Calculated properties

## Sr2RuCuO6 (I4/m), (100) surface plane, 10.5 Å thin film
DFT (r2SCAN) results
density of states within about 0.2 eV of the Fermi level: 0.213 states/eV per atom
spin polarisation near the Fermi level: 42.76 %
largest spin moment on one atom: 1.587 μB

## LaPdGe2Si (I4mm), (100) surface, 6.7 Å film
HSE12s results
density of states within about 0.2 eV of the Fermi level: 0.504 states/eV per atom

## In6HgTe4 (P-1), (110) surface plane, 12.1 Å thin film
DFT (r2SCAN) results
density of states within about 0.2 eV of the Fermi level: 0.236 states/eV per atom

## NbMoSe2Te2 (Cm), atomically thin sheet, 2-layer stack
DFT (LDA) results
density of states within about 0.2 eV of the Fermi level: 0.721 states/eV per atom

## ScIrGa2 (Cmcm)
rMS-RPBEl results
density of states within about 0.2 eV of the Fermi level: 0.574 states/eV per atom

## Ti2VSi2 (P4/mbm)
DFT (PBEsol) results
density of states within about 0.2 eV of the Fermi level: 0.548 states/eV per atom

## YScCu (I4mm), (110) surface plane, 14.1 Å thin film
DFT (PBEsol) results
density of states within about 0.2 eV of the Fermi level: 1.338 states/eV per atom

## Au2ZnGa2 (P-3m1), (0001) surface, 10.5 Å film
DFT (PBEsol) results
density of states within about 0.2 eV of the Fermi level: 0.304 states/eV per atom

## SrPt2GaGe (P4/nmm), (100) surface plane, 4.3 Å thin film
hybrid DFT (HSE06) results
remark: doubtful
density of states within about 0.2 eV of the Fermi level: 0.390 states/eV per atom

## MgSc4Zr (P4/mmm)
hybrid DFT (HSE06) results
density of states within about 0.2 eV of the Fermi level: 1.102 states/eV per atom

## Pd2P (Fm-3m), (311) surface plane, 8.5 Å thin film
rev-vdW-DF2 results
density of states within about 0.2 eV of the Fermi level: 0.683 states/eV per atom

## MnIr2Al4 (R-3m), (0001) surface, 20.1 Å film
DFT (LDA) results
density of states within about 0.2 eV of the Fermi level: 0.479 states/eV per atom
spin polarisation near the Fermi level: -39.48 %
largest spin moment on one atom: 2.939 μB

## Ca6Pt5Ag, (010) thin film, thickness ≈ 7 Å, indexed as {110} in the underlying cubic cell
DFT (r2SCAN) results
remark: doubtful
density of states within about 0.2 eV of the Fermi level: 0.250 states/eV per atom

## ZrCuAl (P-62m), (10-10) surface, 11.3 Å film
DFT (r2SCAN) results
density of states within about 0.2 eV of the Fermi level: 0.752 states/eV per atom

## Mg2PdAu6 (C2/m), (010) surface, 7.9 Å film
DFT (PBEsol) results
remark: doubtful
density of states within about 0.2 eV of the Fermi level: 0.350 states/eV per atom

## Mn5ZnGa2 (I4/mmm)
HSE12 results
density of states within about 0.2 eV of the Fermi level: 0.398 states/eV per atom
spin polarisation near the Fermi level: -38.60 %
largest spin moment on one atom: 3.867 μB

## MnP-type PdSn, (110) surface plane, 8.3 Å thin film
hybrid DFT (HSE06) results
density of states within about 0.2 eV of the Fermi level: 0.343 states/eV per atom

## Nb2MoGa2 (P4/mbm), (101) surface, 6.2 Å film
HISS results
density of states within about 0.2 eV of the Fermi level: 0.390 states/eV per atom

## TiNi5Cu2 (I4/mmm)
r2SCAN+rVV10 results
density of states within about 0.2 eV of the Fermi level: 0.678 states/eV per atom

## BaRh2Sb (R-3m), (10-10) surface plane, 5.2 Å thin film
hybrid DFT (HSE06) results
density of states within about 0.2 eV of the Fermi level: 0.413 states/eV per atom

## SrCaAuAl (Amm2), (010) surface plane, 6.5 Å thin film
r2SCAN+SOC results
remark: doubtful
density of states within about 0.2 eV of the Fermi level: 0.859 states/eV per atom

## IrPd2Sn4 (R-3m), (10-11) surface plane, 10.8 Å thin film
rev-vdW-DF2 results
density of states within about 0.2 eV of the Fermi level: 0.516 states/eV per atom

## Mg2Y3Sc, (101) thin film, t_film ≈ 14 Å, surface ∥ parent {301}_tet, Ca replacing the outermost Mg
DFT (r2SCAN) results
density of states within about 0.2 eV of the Fermi level: 1.521 states/eV per atom

## Mg2Si (dimagnesium silicide) (P4/nmm), (100) surface plane, 8.3 Å thin film
DFT (r2SCAN) results
density of states within about 0.2 eV of the Fermi level: 0.154 states/eV per atom